{"formula": "tetragonal TaNbCN", "sg": "P4/mmm", "case": "+1.5% uniaxial deformation along [001]", "xc": "PBE", "density of states within about 0.2 eV of the Fermi level [states/eV per atom]": 0.405, "mean Fermi velocity [10⁵ m/s]": 8.124, "energy relative to the unstrained cell [meV/atom]": 4.431, "uniaxial stress, positive in tension [GPa]": 8.473}
{"formula": "orthorhombic V3WO8", "sg": "Cmmm", "xc": "optB86b-vdW", "density of states within about 0.4 eV of the Fermi level [states/eV per atom]": 0.486, "spin polarisation near the Fermi level [%]": 73.65, "largest spin moment on one atom [μB]": 1.575}
{"formula": "cubic SnTiO3", "sg": "Pm-3m", "xc": "PBEsol", "energy of formation [eV/atom]": -2.30}
{"formula": "orthorhombic ScNbGa2Sb2", "sg": "Amm2", "case": "+2.4% equibiaxial strain in (001)", "xc": "PBEsol", "density of states within about 0.2 eV of the Fermi level [states/eV per atom]": 0.393, "energy relative to the unstrained cell [meV/atom]": 12.56, "mean in-plane stress, positive in tension [GPa]": 4.305}
{"formula": "rhombohedral ZnAl2P2I2", "sg": "R3m", "case": "under an applied pressure of 2 GPa", "xc": "rVV10", "density of states within about 0.4 eV of the Fermi level [states/eV per atom]": 0.347}
{"formula": "HfVSi4", "sg": "Amm2", "case": "at 20 GPa", "xc": "PBE", "volume [Å³/atom]": 13.1}
{"formula": "monoclinic Nb3AsP2", "sg": "Cm", "case": "Cm configuration, 42% heteroatomic pairs", "xc": "PBE", "volume [Å³/atom]": 16.7}
{"formula": "HfZrO4", "sg": "P21212", "xc": "PBEsol", "energy of formation [eV/atom]": -3.58}